DFT results

HfZrO4 [P21], Si on Zr's site, an ordered alloy by r2SCAN → nearest-neighbour Si–O distance, charge state 0 1.74 angstrom, distance of the Si atom from the lattice site, charge 0 0.26 angstrom, nearest-neighbour Si–O distance, charge state -1 1.69 angstrom, distance of the Si atom from the lattice site, charge -1 0.58 angstrom, nearest-neighbour Si–O distance, charge state -2 1.76 angstrom, distance of the Si atom from the lattice site, charge -2 0.49 angstrom